compound, space group, theory, average Bader volume of Ba [Å³], average Bader volume of Mg [Å³], average Bader volume of Ag [Å³], average Bader volume of Ge [Å³]
AgMg3Ba2Ge4, P-4m2, r²SCAN, 27.8, 7.5, 24.0, 35.4